Simulation summary

1. NbMo2 in #164: revPBE near-Fermi-level density of states (DOS, window half-width ≈ 0.2 eV) 0.556 states/eV per atom
2. (0001)-oriented Fe2S3 surface in #167, film thickness 9.1 Å: GGA-PBE (remark: doubtful) near-Fermi-level density of states (DOS, window half-width ≈ 0.2 eV) 1.186 states/eV per atom
3. (110)-oriented ordered Hf0.5Ti0.5Si2 surface in #22, film thickness 4.2 Å: GGA-PBE (remark: doubtful) near-Fermi-level density of states (DOS, window half-width ≈ 0.2 eV) 0.432 states/eV per atom
4. In2GaN2As in #44: PBE+D3 near-Fermi-level density of states (DOS, window half-width ≈ 0.2 eV) 0.162 states/eV per atom